DFT results

Q: What does rev-vdW-DF2//r²SCAN+rVV10 give for an inhibitor layer of 3-hexyne (bound by hexyne + H* → C6H11*) on amorphous WO3 with 4.1 OH per nm² (a model of tungsten's native oxide) (1.46 nm² cell) (remark: r2SCAN+rVV10 missed its lab check on layers' densities and losses; one patch of a glass that a learned potential made)?
A: The differential adsorption reaction energy per molecule, 0 → 0.7 molecules/nm² (negative = exothermic) is -1.75 eV, the differential adsorption reaction energy per molecule, 0.7 → 1.4 molecules/nm² (negative = exothermic) is -1.77 eV, the differential adsorption reaction energy per molecule, 1.4 → 2 molecules/nm² (negative = exothermic) is -1.59 eV, the differential adsorption reaction energy per molecule, 2 → 2.7 molecules/nm² (negative = exothermic) is -1.26 eV and the differential adsorption reaction energy per molecule, 2.7 → 3.4 molecules/nm² (negative = exothermic) is -0.56 eV.

Q: What does r²SCAN+rVV10 give for In/Nb co-substituted Pca2₁ HfO₂ (In on 12.5% of cation sites, Nb on 12.5% of cation sites) (zero external stress, single Hf₂₄In₄Nb₄O₆₄ SQS cell, concerted ferroelectric switching by O migration across the cation layers via Pbcm) (remark: this method missed its lab check; real films switch at far lower fields)?
A: The intrinsic coercive field for forward switching, from the steepest slope of the energy path is 17.4 MV/cm and the intrinsic coercive field from max. dE/dP along the path, backward switching is 16.2 MV/cm.